{"compound": "Mg₄Au₂Ag₃", "space_group": "P3̄m1", "system": "Pd atom occupying an Ag lattice site (Pd(Ag)) (14-fold site), 1 in every 12 substituted", "method": "DFT (PBEsol)", "substitution energy [eV]": -0.56}
{"compound": "rutile IrO₂(101)", "system": "10.3 Å thick film", "method": "r2SCAN meta-GGA", "mean distance to the nearest neighbour [Å]": 1.933, "distance between the film's outermost nuclei [Å]": 9.224, "shortest distance between two atoms [Å]": 1.875}
{"compound": "Mg₂Nb₂O₇(010)", "space_group": "C2/m", "system": "13.1 Å thick film", "method": "rev-vdW-DF2", "electron affinity [eV]": 3.56}
{"compound": "4H-SiC", "space_group": "P6₃mc", "system": "Pb atom occupying a Si lattice site (Pb(Si)) (site 1 of 2), 1 in every 36 substituted", "method": "HSE06 hybrid DFT", "remark": "doubtful: it includes the strain energy of another functional's geometry", "substitution energy [eV]": 5.15}
{"compound": "Cu₂ZnSiO₄", "space_group": "C2/m", "method": "r2SCAN+rVV10", "volume [Å³ per atom]": 10.2}
{"compound": "Cu₂HgGeS₂Se₂", "space_group": "Fmm2", "method": "HSE12", "theoretical smallest direct gap [eV]": 1.178}
{"compound": "Ti2PtAl3", "space_group": "Cmmm", "method": "EAM (force field)", "remark": "doubtful: it relaxed to a cell whose proportions differ from the given one's by over 8%", "lowest optical phonon at the zone centre (negative if imaginary) [cm⁻¹]": 81.85}
{"compound": "PtNiZn₃(001)", "space_group": "C2/c", "system": "8.6 Å thick film", "method": "HSE12s+SOC", "theoretical band gap [eV]": 0.00}
{"compound": "ZrSn₄S₇Se₃", "space_group": "P3m1", "system": "P atom occupying a Se lattice site (P(Se)) (site 1 of 3), 1 in every 9 substituted", "method": "DD-r2SCANH", "remark": "doubtful: a missing or small moment may come from starting with too little spin, or none", "theoretical widest gap near the Fermi level [eV]": 0.773, "net spin moment of the cell [μB]": 0.000, "largest spin moment on one atom [μB]": 0.000}
{"compound": "TaMoRuRh₅", "space_group": "Amm2", "method": "SOGGA", "density of states within about 0.4 eV of the Fermi level [states/eV per atom]": 0.635}
{"compound": "TiWAl₆", "space_group": "C2/m", "system": "Zr atom occupying a Ti lattice site (Zr(Ti)), 1 in every 6 substituted", "method": "vdW-DF-cx", "remark": "doubtful: it includes the strain energy of another functional's geometry", "substitution energy [eV]": -0.09}
{"compound": "SrYO(001)", "space_group": "C2/m", "system": "7.8 Å thick film", "method": "r2SCAN meta-GGA", "work function [eV]": 2.51}
{"compound": "ScSb₃S₆", "space_group": "P2₁/m", "system": "In atom occupying a Sc lattice site (In(Sc)), 1 in every 4 substituted", "method": "HSE06+D3(BJ)", "theoretical widest gap near the Fermi level [eV]": 1.230, "theoretical gap between filled and empty levels [eV]": 1.230}
{"compound": "CuSbTe", "space_group": "Pnma", "system": "Mn substituting for Cu, 1 in 8", "method": "r2SCAN meta-GGA", "remark": "doubtful: the moment doesn't fit the electron count, so bands are partly filled on this k-mesh", "net spin moment of the cell [μB]": 4.556, "largest spin moment on one atom [μB]": 4.317}
{"compound": "W₂IrRh(100)", "space_group": "I4/mmm", "system": "5.8 Å thick film", "method": "BLYP", "density of states within about 0.2 eV of the Fermi level [states/eV per atom]": 1.060}
{"compound": "Sc₄AgZn₂In", "space_group": "R3̄m", "method": "MS0", "density of states within about 0.4 eV of the Fermi level [states/eV per atom]": 0.706}
{"compound": "hcp Al", "space_group": "P63/mmc", "system": "Sn substituting for Al, 1 in 48", "method": "r2SCAN meta-GGA", "remark": "doubtful", "substitution energy [eV]": 1.18}
{"compound": "YRhAu₂", "space_group": "I4/mmm", "method": "DFT-LDA", "bulk modulus [GPa]": 166}
{"compound": "Cd₂Zn₃S₄Se(100)", "space_group": "Imm2", "system": "7.9 Å thick film", "method": "MACE-MPA-0+D3(BJ) (machine-learned potential)", "surface energy [J/m²]": 0.56}
{"compound": "ScTl₂SbTe₄", "space_group": "P2/m", "system": "Pb atom occupying a Tl lattice site (Pb(Tl)) (site 1 of 2), 1 in every 8 substituted", "method": "DFT (PBEsol)", "substitution energy [eV]": 0.47}
{"compound": "HfPdGa2", "space_group": "Pnma", "system": "(100) surface, 6.5 Å film", "method": "rev-vdW-DF2", "remark": "doubtful", "work function [eV]": 4.52}
{"compound": "L12 FePd3", "space_group": "Pm-3m", "system": "(311) surface, 4.6 Å film", "method": "DFT (PBEsol)", "work function [eV]": 4.90}
{"compound": "VPd₅(100)", "space_group": "Cmmm", "system": "5.8 Å thick film", "method": "DFT-LDA", "density of states within about 0.2 eV of the Fermi level [states/eV per atom]": 1.165, "largest spin moment on one atom [μB]": 1.604}
{"compound": "Fe₄PtPd₃", "space_group": "Cmmm", "method": "r2SCAN+rVV10", "density of states within about 0.4 eV of the Fermi level [states/eV per atom]": 0.628, "spin polarisation near the Fermi level [%]": -60.55, "largest spin moment on one atom [μB]": 3.275}
{"compound": "chalcopyrite CuBS₂", "system": "As atom occupying a B lattice site (As(B)), 1 in every 10 substituted", "method": "vdW-DF3-opt1", "substitution energy [eV]": 2.70}
{"compound": "HfIrRhSn", "space_group": "I4̄m2", "system": "neutral Ir vacancy (V(Ir)), relative to the pure elements, supercell of 32 atoms", "method": "DFT-LDA", "remark": "doubtful: it includes the strain energy of another functional's geometry", "defect formation energy [eV]": 1.57}
{"compound": "AgBGeO4", "space_group": "I-4, no. 82", "system": "Zn substituting for B, substitution level 1/4", "method": "mBEEF", "net spin moment of the cell [μB]": 1, "largest spin moment on one atom [μB]": 0.142}
{"compound": "fergusonite LuTaO₄", "space_group": "C2/c", "system": "Te atom occupying a Ta lattice site (Te(Ta)), 1 in every 4 substituted", "method": "PET-OMat-S (machine-learned potential)", "substitution energy [eV]": 7.50}
{"compound": "RbMgMnCl₆(100)", "space_group": "C2", "system": "9.8 Å thick film", "method": "DFT (PBEsol)", "surface energy [J/m²]": 0.15}
{"compound": "Y₆SbP₂S₃", "space_group": "C2/m", "method": "rev-vdW-DF2", "density of states within about 0.4 eV of the Fermi level [states/eV per atom]": 0.319}
{"compound": "Be2AlGaSi2N6", "space_group": "P1", "method": "SevenNet-l3i5 (machine-learned potential)", "shear modulus (Hill average) [GPa]": 135.9, "Young's modulus (Hill average) [GPa]": 334.2, "highest zone-centre vibration of the computed cell [cm⁻¹]": 846.9, "energy of mixing from BeAlSiN3 and BeGaSiN3 in the Cc structure [meV/atom]": -0.388, "Poisson's ratio (Hill average)": 0.230, "longitudinal speed of sound in a polycrystal [km/s]": 10.13}
{"compound": "TaWMo₂P₄(112̄0)", "space_group": "P3m1", "system": "4.8 Å thick film", "method": "r2SCAN meta-GGA", "mean distance to the nearest neighbour [Å]": 2.415, "distance between the film's outermost nuclei [Å]": 3.737, "shortest distance between two atoms [Å]": 2.330}